Computed values

crystal  system  method  remark  transition level above valence band of GaAs (+1/0) [eV]  transition level above valence band of GaAs (+1/-1) [eV]
O vacancy–F complex in the interface region of Al2O3 on the Ga-terminated (001) surface of GaAs  0.1 Å into the amorphous Al2O3 from interface 1, the upper cation-terminated (001) face of GaAs against Al2O3  DFT-r2SCAN  one site in one model; one charge is only metastable; the same calculation in HSE06 missed its lab check  1.55  0.91